Calculated properties

1. NaIrO3 (Imma): r2SCAN (remark: the magnetic order is undecided) maximum atomic magnetic moment μ_max 0.77 μB, μ_0M 0.40 T, abs(P(E_F)) 56 %, FM stabilisation energy against the most favourable competing order 1.2 meV per magnetic atom